First-principles data

Within r2SCAN+rVV10, a single copper adatom on Cu(111) under a 3% biaxial compressive strain is found to have a distance to the nearest Cu atom (at the easiest hop's saddle) of 2.30 Å, a height above the clean surface's outermost atom (at the easiest hop's saddle) of 1.82 Å, a Bader charge (at the easiest hop's saddle) of 0.09 e and a magnitude of its Hirshfeld spin moment (at the easiest hop's saddle) of 0.00 μB.